DFT results

Calculations on TiLi₂Ag₂S₄ in I4̄2m, #121 with PBEsol yield a crystal density of 3.708 g cm⁻³, a mean distance to the closest neighbouring atom of 2.354 angstrom, a unit-cell edge length a of 5.857 angstrom, a unit-cell edge length c of 10.59 angstrom and a Li-site bond length averaged over the 4 nearest neighbours of 2.414 angstrom.

Calculations on MoAu3Ni in C2/c with r2SCAN yield a crystal density of 15.73 g cm⁻³, a mean distance to the closest neighbouring atom of 2.649 angstrom, a unit-cell edge length a of 4.867 angstrom, a lattice constant b of 13.84 angstrom, a unit-cell edge length c of 4.864 angstrom and an interaxial angle β in the conventional cell of 106.0 degrees.

With PBEsol, we obtain for FeCo₃Hf₂ in R3̄m, #166 a crystal density of 12.46 g cm⁻³, a mean distance to the closest neighbouring atom of 2.509 angstrom, a unit-cell edge length a of 4.859 angstrom, a unit-cell edge length c of 11.53 angstrom and a Co-site bond length averaged over the 6 nearest neighbours of 2.413 angstrom.

With r2SCAN, we obtain for HfCuGa in P-62m a crystal density of 10.94 g cm⁻³, a mean distance to the closest neighbouring atom of 2.564 angstrom, a unit-cell edge length a of 6.466 angstrom, a unit-cell edge length c of 3.920 angstrom and a Cu-site bond length averaged over the 9 nearest neighbours of 2.640 angstrom.

With r2SCAN, we obtain for Rh₃MoTi₄ in P4/mmm, #123 a crystal density of 8.241 g cm⁻³, a mean distance to the closest neighbouring atom of 2.660 angstrom, a unit-cell edge length a of 3.131 angstrom, a unit-cell edge length c of 12.26 angstrom and a Rh-site bond length averaged over the 14 nearest neighbours of 2.870 angstrom.

With HSE06, we obtain for Sr2ZrO2Te2 in I4/mmm a crystal density of 5.667 g cm⁻³, a mean distance to the closest neighbouring atom of 2.594 angstrom, a unit-cell edge length a of 4.309 angstrom, a unit-cell edge length c of 17.48 angstrom and a mean radius of the first coordination shell around the tellurium site of 2.953 angstrom.

With r2SCAN, we obtain for Bi₂Pb₇ in P3̄1m, #162 (-1.6% (0001) biaxial strain) a crystal density of 11.17 g cm⁻³ and an out-of-plane strain normal to (0001) of 1.512 %.

With PBEsol, we obtain for Cu₃Ir₂Ni in Pmmm, #47 a crystal density of 14.32 g cm⁻³, a mean distance to the closest neighbouring atom of 2.563 angstrom, a unit-cell edge length a of 2.587 angstrom, a lattice constant b of 3.609 angstrom, a unit-cell edge length c of 7.870 angstrom and an Ir-site bond length averaged over the 12 nearest neighbours of 2.595 angstrom.

With HSE06, we obtain for Au₂Na₂SeS₅ in C2, #5 a crystal density of 4.305 g cm⁻³, a mean distance to the closest neighbouring atom of 2.324 angstrom, a unit-cell edge length a of 6.624 angstrom, a lattice constant b of 11.08 angstrom, a unit-cell edge length c of 7.143 angstrom and an interaxial angle β in the conventional cell of 92.41 degrees.

With r2SCAN+D3(BJ), we obtain for Zr₄N₄AtI₃ in Amm2, #38 a crystal density of 5.700 g cm⁻³ and a mean distance to the closest neighbouring atom of 2.426 angstrom.

Calculations on Hf₂P₃ in Cmcm, #63 with r2SCAN yield a crystal density of 8.328 g cm⁻³, a mean distance to the closest neighbouring atom of 2.481 angstrom, a unit-cell edge length a of 3.516 angstrom, a lattice constant b of 29.36 angstrom, a unit-cell edge length c of 3.477 angstrom and a mean radius of the first coordination shell around the phosphorus site of 2.537 angstrom.

With PBEsol, we obtain for PdIrRu₄Ge₂ in P4̄m2, #115 a crystal density of 12.84 g cm⁻³, a mean distance to the closest neighbouring atom of 2.671 angstrom, a unit-cell edge length a of 3.819 angstrom, a unit-cell edge length c of 7.518 angstrom and a Ru-site bond length averaged over the 12 nearest neighbours of 2.687 angstrom.

Calculations on BaZnCd6 in P4/mmm with r2SCAN yield a crystal density of 7.097 g cm⁻³, a mean distance to the closest neighbouring atom of 2.911 angstrom, a unit-cell edge length a of 4.701 angstrom, a unit-cell edge length c of 9.288 angstrom and a Cd-site bond length averaged over the 5 nearest neighbours of 2.885 angstrom.

With r2SCAN, we obtain for MoTi₂SiGe₅ in C2, #5 a crystal density of 7.086 g cm⁻³, a mean distance to the closest neighbouring atom of 2.607 angstrom, a unit-cell edge length a of 4.855 angstrom, a lattice constant b of 8.423 angstrom, a unit-cell edge length c of 6.681 angstrom and an interaxial angle β in the conventional cell of 90.00 degrees.

With PBEsol, we obtain for Cu₃RuNb₂ in P6₃/mmc, #194 a crystal density of 9.599 g cm⁻³, a mean distance to the closest neighbouring atom of 2.524 angstrom, a unit-cell edge length a of 4.770 angstrom, a unit-cell edge length c of 8.385 angstrom and a Cu-site bond length averaged over the 12 nearest neighbours of 2.663 angstrom.

With PBEsol, we obtain for CdLaPS in R3̄m, #166 a crystal density of 5.447 g cm⁻³, a mean distance to the closest neighbouring atom of 2.714 angstrom, a unit-cell edge length a of 4.464 angstrom and a Cd-site bond length averaged over the 4 nearest neighbours of 2.697 angstrom.

With r2SCAN, we obtain for Ga2Al4Sb5P in P3m1 a crystal density of 4.426 g cm⁻³, a mean distance to the closest neighbouring atom of 2.588 angstrom, a unit-cell edge length a of 4.263 angstrom, a unit-cell edge length c of 21.14 angstrom and a Sb-site bond length averaged over the 4 nearest neighbours of 2.647 angstrom.

With r2SCAN, we obtain for In₂GeS in Cm, #8 a crystal density of 4.917 g cm⁻³ and a mean distance to the closest neighbouring atom of 2.609 angstrom.

Calculations on Mg₆Se₅S in P6̄2m, #189 with r2SCAN yield a crystal density of 3.968 g cm⁻³, a mean distance to the closest neighbouring atom of 2.678 angstrom, a unit-cell edge length a of 6.597 angstrom, a unit-cell edge length c of 6.359 angstrom and a Mg-site bond length averaged over the 6 nearest neighbours of 2.714 angstrom.

Calculations on TaW₃S₆Te₂ in Imm2, #44 with r2SCAN+D3(BJ) yield a crystal density of 8.075 g cm⁻³, a mean distance to the closest neighbouring atom of 2.464 angstrom, a unit-cell edge length a of 3.276 angstrom, a lattice constant b of 26.10 angstrom, a unit-cell edge length c of 5.676 angstrom and a Ta-site bond length averaged over the 6 nearest neighbours of 2.451 angstrom.

Calculations on NiTa in Pmma, #51 with r2SCAN yield a crystal density of 14.18 g cm⁻³, a mean distance to the closest neighbouring atom of 2.637 angstrom, a unit-cell edge length a of 13.16 angstrom, a lattice constant b of 2.749 angstrom, a unit-cell edge length c of 4.654 angstrom and a Ni-site bond length averaged over the 12 nearest neighbours of 2.705 angstrom.

Calculations on SnCdBr₆ in R3̄, #148 with r2SCAN yield a crystal density of 4.908 g cm⁻³, a mean distance to the closest neighbouring atom of 2.660 angstrom, a unit-cell edge length a of 6.724 angstrom, a unit-cell edge length c of 18.42 angstrom and a Sn-site bond length averaged over the 6 nearest neighbours of 2.640 angstrom.

With HSE06, we obtain for Al₆GaInAs₈ in Cm, #8 a crystal density of 4.178 g cm⁻³, a mean distance to the closest neighbouring atom of 2.464 angstrom, a unit-cell edge length a of 27.48 angstrom, a lattice constant b of 4.040 angstrom, a unit-cell edge length c of 7.003 angstrom and an interaxial angle β in the conventional cell of 104.8 degrees.

With r2SCAN, we obtain for Hf2Nb3RuN6 in Amm2 a crystal density of 10.27 g cm⁻³, a mean distance to the closest neighbouring atom of 2.110 angstrom, a unit-cell edge length a of 5.471 angstrom, a lattice constant b of 3.035 angstrom, a unit-cell edge length c of 15.99 angstrom and a Ru-site bond length averaged over the 6 nearest neighbours of 2.354 angstrom.

Calculations on Mg3CuTi4N8 in P1 with r2SCAN yield a crystal density of 4.040 g cm⁻³, a mean distance to the closest neighbouring atom of 1.981 angstrom, a unit-cell edge length a of 4.210 angstrom, a lattice constant b of 6.078 angstrom, a unit-cell edge length c of 7.068 angstrom and a Cu-site bond length averaged over the 4 nearest neighbours of 2.082 angstrom.

Calculations on antifluorite Li₂Se with PBEsol yield a crystal density of 2.936 g cm⁻³, a mean distance to the closest neighbouring atom of 2.574 angstrom, a unit-cell edge length a of 5.945 angstrom and a Se-site bond length averaged over the 8 nearest neighbours of 2.574 angstrom. Measurements on Li2Se (Fm-3m) find a density of 2.91 g/cm³ and a = 6.017 Å (antifluorite).

With r2SCAN, we obtain for AlPdNiSrSi in Pma2, #28 a crystal density of 5.662 g cm⁻³, a mean distance to the closest neighbouring atom of 2.575 angstrom, a unit-cell edge length a of 5.907 angstrom, a lattice constant b of 10.22 angstrom, a unit-cell edge length c of 5.979 angstrom and an Al-site bond length averaged over the 7 nearest neighbours of 2.691 angstrom.

With r2SCAN, we obtain for Y6Au4AlGa in Pmmm a crystal density of 8.491 g cm⁻³ and a mean distance to the closest neighbouring atom of 3.069 angstrom.

Calculations on Co₂Ag₃Ru in P3m1, #156 with r2SCAN yield a crystal density of 10.22 g cm⁻³, a mean distance to the closest neighbouring atom of 2.601 angstrom, a unit-cell edge length a of 2.752 angstrom, a unit-cell edge length c of 13.44 angstrom and an Ag-site bond length averaged over the 12 nearest neighbours of 2.828 angstrom.

Calculations on Zn₂IrY₃ in P4/mmm, #123 with r2SCAN yield a crystal density of 7.535 g cm⁻³, a mean distance to the closest neighbouring atom of 3.009 angstrom, a unit-cell edge length a of 3.500 angstrom, a unit-cell edge length c of 10.61 angstrom and an Ir-site bond length averaged over the 8 nearest neighbours of 2.976 angstrom.

With PBEsol, we obtain for AgCo₈ in I4/mmm, #139 a crystal density of 9.471 g cm⁻³, a mean distance to the closest neighbouring atom of 2.378 angstrom, a unit-cell edge length a of 8.777 angstrom, a unit-cell edge length c of 2.637 angstrom and a Co-site bond length averaged over the 10 nearest neighbours of 2.482 angstrom.

With PBEsol, we obtain for V2NbCu3 in P4/mmm a crystal density of 8.244 g cm⁻³, a mean distance to the closest neighbouring atom of 2.595 angstrom, a unit-cell edge length a of 2.599 angstrom, a unit-cell edge length c of 11.49 angstrom and a Cu-site bond length averaged over the 12 nearest neighbours of 2.637 angstrom.